First-principles data

formula & symmetry & theory & result \\
\hline
BaSr$_{7}$Mo$_{8}$O$_{24}$ & P2 & r2SCAN+U & spacing between the uppermost valence band and the next one of like spin 0.01 eV \\
K2NaCeCl6 & P21/c & r2SCAN+U & spacing between the uppermost valence band and the next one of like spin 0.00 eV; absolute energy difference between the majority- and minority-spin VBMs 2.29 eV \\
Sr2CrPaS6 & P21/c & r2SCAN & spacing between the uppermost valence band and the next one of like spin 0.02 eV \\
Cs$_{2}$UOI$_{5}$ & I4mm & r2SCAN+U & spacing between the uppermost valence band and the next one of like spin 0.00 eV \\
C6H4Cl2CuN2 & P21/c & r2SCAN+rVV10 & spacing between the uppermost valence band and the next one of like spin 0.00 eV \\
BiCo(PO$_{4}$)$_{2}$ & P$\bar{3}$m1 & r2SCAN+U & spacing between the uppermost valence band and the next one of like spin 0.00 eV \\
PbFeO(BO3) & Pnma & r2SCAN+U & spacing between the uppermost valence band and the next one of like spin 0.00 eV \\
Li3Mg2NpO6 & C2/m & r2SCAN & spacing between the uppermost valence band and the next one of like spin 0.50 eV; absolute energy difference between the majority- and minority-spin VBMs 1.89 eV \\
Tl2NpBr2Cl4 & C2/m & r2SCAN+rVV10 & spacing between the uppermost valence band and the next one of like spin 0.01 eV \\
Li$_{4}$CoHfO$_{6}$ & C2 & r2SCAN+U & spacing between the uppermost valence band and the next one of like spin 0.05 eV \\
Mn$_{3}$SiO$_{4}$F$_{2}$ & Pnma & r2SCAN+U & spacing between the uppermost valence band and the next one of like spin 0.05 eV \\
Li3AmO4 & I4/mmm & r2SCAN & spacing between the uppermost valence band and the next one of like spin 0.00 eV \\
KNaReCl$_{6}$ & P$\bar{3}$1c & r2SCAN+rVV10 & spacing between the uppermost valence band and the next one of like spin 0.00 eV \\
CeNi(PO$_{4}$)$_{2}$ & P$\bar{3}$m1 & r2SCAN+U & spacing between the uppermost valence band and the next one of like spin 0.00 eV \\
TlPuGe$_{2}$Br$_{8}$ & P$\bar{1}$ & r2SCAN+rVV10 & spacing between the uppermost valence band and the next one of like spin 0.12 eV; absolute energy difference between the majority- and minority-spin VBMs 0.56 eV \\
K$_{2}$HgAuCl$_{6}$ & C2/m & r2SCAN+rVV10 & spacing between the uppermost valence band and the next one of like spin 1.52 eV \\
Tl$_{3}$MnCl$_{5}$ & I4/mcm & r2SCAN+U+rVV10 & spacing between the uppermost valence band and the next one of like spin 0.00 eV \\
FrMoF$_{4}$ & P4/mbm & r2SCAN+U & spacing between the uppermost valence band and the next one of like spin 0.00 eV \\
Tl$_{3}$Mn$_{2}$PaTe$_{6}$ & C2/m & r2SCAN+rVV10 & spacing between the uppermost valence band and the next one of like spin 0.19 eV \\
Ba$_{2}$NdRuO$_{6}$ & C2/m & r2SCAN & spacing between the uppermost valence band and the next one of like spin 0.20 eV \\
Y$_{2}$PaMoO$_{8}$ & Cmmm & r2SCAN & spacing between the uppermost valence band and the next one of like spin 1.94 eV \\
K$_{6}$EuBr$_{8}$ & Fm$\bar{3}$m & r2SCAN+rVV10 & spacing between the uppermost valence band and the next one of like spin 0.00 eV \\
Fr3Mn2Br7 & I4/mmm & r2SCAN+U+rVV10 & spacing between the uppermost valence band and the next one of like spin 0.00 eV \\
Li$_{2}$MnNpS$_{4}$ & P2/m & r2SCAN & spacing between the uppermost valence band and the next one of like spin 0.18 eV \\